DFT results

formula & space group & system & theory & result \\
\hline
Co2PtNb4Se12 & C2/m & (40-3) surface, no spin & r2SCAN+rVV10 & work function 5.44 eV \\
sulvanite-type Cu3VTe4 & P-43m & - & an optimally tuned hybrid with spin-orbit coupling & calculated band gap 1.02 eV \\
Ge7O40SSn24 & P1 & - & r2SCANh & energy of formation -1.41 eV/atom \\
CGa3N3Si & Pmn21 & - & HSE06+D3 & energy of formation -0.59 eV/atom \\